Simulation summary

Within DFT (r2SCAN), Ge2Pd2Y in I4/mmm is found to have an energy of formation of -0.84 eV per atom.
Within DFT (r2SCAN), FO3PSr in P2_1/c is found to have an energy of formation of -3.08 eV per atom.
Within DFT (r2SCAN), OTi2 in Pnnm is found to have an energy of formation of -1.97 eV per atom.
PdIn2Te3 in R-3m was studied in DFT (PBEsol), where its energy of formation equals -0.26 eV per atom.